NbTaC2 (space group P-1), neutral C monovacancy (site 3 of 5), supercell of 32 atoms; r²SCAN; mean outward NN displacement Δr around the defect 0.052 angstrom; maximum displacement of a host atom from its unrelaxed position 0.059 angstrom
Zr3NO (space group R-3), neutral N monovacancy, supercell of 30 atoms; r²SCAN; mean outward NN displacement Δr around the defect 0.050 angstrom; maximum displacement of a host atom from its unrelaxed position 0.073 angstrom
Zn3Hg2Cd2Te7 (space group Cm), neutral Te monovacancy (site 5 of 7), supercell of 42 atoms; r²SCAN; mean outward NN displacement Δr around the defect -0.192 angstrom; maximum displacement of a host atom from its unrelaxed position 0.912 angstrom
IrRu7Si8 (space group Fmmm), neutral Ru monovacancy (site 3 of 3), supercell of 32 atoms; r²SCAN; mean outward NN displacement Δr around the defect -0.129 angstrom; maximum displacement of a host atom from its unrelaxed position 0.172 angstrom
CdHgZn5Te7 (space group R3m), neutral Zn vacancy (site 5 of 5), 42-atom cell; r²SCAN; mean outward NN displacement Δr around the defect -0.127 angstrom; maximum displacement of a host atom from its unrelaxed position 0.301 angstrom
SnGe3Si (space group P1), neutral Ge monovacancy (next to 1 Si and 3 Sn), supercell of 30 atoms; PBEsol; mean outward NN displacement Δr around the defect -0.457 angstrom; maximum displacement of a host atom from its unrelaxed position 1.053 angstrom
SnHfGe2O8 (space group C2/m), neutral O monovacancy (next to 2 Ge and 1 Sn), supercell of 36 atoms; HSE06; mean outward NN displacement Δr around the defect -0.108 angstrom; maximum displacement of a host atom from its unrelaxed position 0.746 angstrom
TaHfC2 (space group R-3m), neutral Hf monovacancy, supercell of 28 atoms; r²SCAN; mean outward NN displacement Δr around the defect 0.071 angstrom; maximum displacement of a host atom from its unrelaxed position 0.093 angstrom
Zr4O (space group Pm-3m), neutral Zr monovacancy (14-fold site), supercell of 40 atoms; r²SCAN; mean outward NN displacement Δr around the defect 0.018 angstrom; maximum displacement of a host atom from its unrelaxed position 0.065 angstrom
Zn5CdSSe5 (space group P3m1), neutral Se monovacancy (site 2 of 5), supercell of 36 atoms; r²SCAN; mean outward NN displacement Δr around the defect -0.311 angstrom; maximum displacement of a host atom from its unrelaxed position 0.667 angstrom
Ag4Sc3Ge2 (space group P31m), neutral Ag monovacancy (12-fold site), supercell of 27 atoms; r²SCAN; mean outward NN displacement Δr around the defect -0.220 angstrom; maximum displacement of a host atom from its unrelaxed position 2.246 angstrom
Ag2PdF5 (space group P-1), neutral Pd monovacancy, supercell of 32 atoms; r²SCAN; mean outward NN displacement Δr around the defect 0.384 angstrom; maximum displacement of a host atom from its unrelaxed position 0.966 angstrom
VWRu6 (space group P-6m2), neutral W-on-Ru antisite (site 2 of 2), 24-atom cell; r²SCAN; mean outward NN displacement Δr around the defect 0.037 angstrom; maximum displacement of a host atom from its unrelaxed position 0.251 angstrom
AlGa4In2Sb7 (space group Imm2), neutral Sb antisite on the In site, supercell of 28 atoms; r²SCAN; mean outward NN displacement Δr around the defect 0.142 angstrom; maximum displacement of a host atom from its unrelaxed position 0.218 angstrom
Os2YSi2 (space group I4/mmm), neutral Os antisite on the Si site, supercell of 25 atoms; r²SCAN; mean outward NN displacement Δr around the defect 0.004 angstrom; maximum displacement of a host atom from its unrelaxed position 0.036 angstrom
Ge6S3SeTe2 (space group Pm), neutral Te-on-Se antisite, 48-atom cell; PBEsol; mean outward NN displacement Δr around the defect 0.082 angstrom; maximum displacement of a host atom from its unrelaxed position 0.127 angstrom
SnGe5Te6 (space group Cm), neutral Sn antisite on the Te site (site 5 of 6), supercell of 36 atoms; r²SCAN; mean outward NN displacement Δr around the defect -0.132 angstrom; maximum displacement of a host atom from its unrelaxed position 0.200 angstrom
Ga5ZnO8 (space group I-4m2), neutral Zn antisite on the Ga site (4-fold site), supercell of 28 atoms; r²SCAN; mean outward NN displacement Δr around the defect 0.044 angstrom; maximum displacement of a host atom from its unrelaxed position 0.048 angstrom
CoPTe (space group Pmn2_1), neutral Te antisite on the P site, supercell of 24 atoms; r²SCAN; mean outward NN displacement Δr around the defect 0.147 angstrom; maximum displacement of a host atom from its unrelaxed position 0.238 angstrom
RhMnLaGe2 (space group I-4m2), neutral Mn antisite on the Rh site, supercell of 30 atoms; PBEsol; mean outward NN displacement Δr around the defect -0.072 angstrom; maximum displacement of a host atom from its unrelaxed position 0.075 angstrom
Mg8ScPt6 (space group R-3), neutral Mg vacancy (11-fold site), 30-atom cell; r²SCAN; mean outward NN displacement Δr around the defect -0.046 angstrom; maximum displacement of a host atom from its unrelaxed position 0.250 angstrom
Zn3Ag9La (space group P-1), neutral Zn monovacancy (next to 10 Ag), supercell of 26 atoms; r²SCAN; mean outward NN displacement Δr around the defect -0.031 angstrom; maximum displacement of a host atom from its unrelaxed position 0.111 angstrom
Sc2Y2La2O9 (space group Cm), neutral Sc antisite on the Y site (7-fold site), supercell of 30 atoms; r²SCAN; mean outward NN displacement Δr around the defect -0.098 angstrom; maximum displacement of a host atom from its unrelaxed position 0.764 angstrom
Ag3SiTe4 (space group Pmn2_1), neutral Te monovacancy (site 2 of 3), supercell of 32 atoms; r²SCAN; mean outward NN displacement Δr around the defect 0.515 angstrom; maximum displacement of a host atom from its unrelaxed position 0.738 angstrom
NbTa3P4 (space group Imm2), neutral P monovacancy (next to 1 Nb and 5 Ta), supercell of 32 atoms; r²SCAN; mean outward NN displacement Δr around the defect 0.018 angstrom; maximum displacement of a host atom from its unrelaxed position 0.059 angstrom
Ni4Pd4Pt (space group I4/mmm), neutral Ni monovacancy, supercell of 27 atoms; r²SCAN; mean outward NN displacement Δr around the defect -0.018 angstrom; maximum displacement of a host atom from its unrelaxed position 0.035 angstrom
C15 Rh2Yb, neutral Rh antisite on the Yb site, supercell of 24 atoms; PBEsol; mean outward NN displacement Δr around the defect -0.072 angstrom; maximum displacement of a host atom from its unrelaxed position 0.134 angstrom
NaSr2RuO6 (space group P21/c), neutral Ru vacancy, 40-atom cell; r²SCAN; mean outward NN displacement Δr around the defect 0.095 angstrom; maximum displacement of a host atom from its unrelaxed position 0.560 angstrom
VTi7C2N6 (space group P1), neutral Ti monovacancy (site 7 of 7), supercell of 32 atoms; r²SCAN; mean outward NN displacement Δr around the defect 0.057 angstrom; maximum displacement of a host atom from its unrelaxed position 0.116 angstrom
AlB2N3 (space group Pm), neutral B monovacancy (site 1 of 4), supercell of 48 atoms; r²SCAN; mean outward NN displacement Δr around the defect 0.185 angstrom; maximum displacement of a host atom from its unrelaxed position 0.272 angstrom
InRhGd4 (space group F-43m), neutral Rh monovacancy, supercell of 24 atoms; PBEsol; mean outward NN displacement Δr around the defect 0.001 angstrom; maximum displacement of a host atom from its unrelaxed position 0.092 angstrom
AlNi6Zr (space group P4/mmm), neutral Zr monovacancy, supercell of 32 atoms; r²SCAN; mean outward NN displacement Δr around the defect -0.094 angstrom; maximum displacement of a host atom from its unrelaxed position 0.133 angstrom